optB86b-vdW gives the (11-20) surface of InGa4NAs4 (space group R3m) (7.8 Å film) an electron affinity (EA) of 4.38 eV.